Calculated properties

Calculations on a pair made of carbon substituting for oxygen and silicon substituting for hafnium in HfO2 (hafnium oxide) (Pca21, no. 29) (in its lowest form at each charge) with DD-r2SCAN (remark: the supercell may bias an open shell's anisotropy; not checked against measurements) yield a lowest principal value of the force dipole tensor at defect charge q = +1, Fermi level at the top of the valence band (positive when it dilates the crystal) of -12.4 eV, a second-largest principal value of the elastic dipole tensor P_ij at q = +1 with the Fermi level at the valence band edge (positive sign for expansion) of 0.0 eV and a largest principal value of the elastic dipole tensor in charge state +1 with the Fermi level at the VBM (positive for lattice expansion) of 8.5 eV.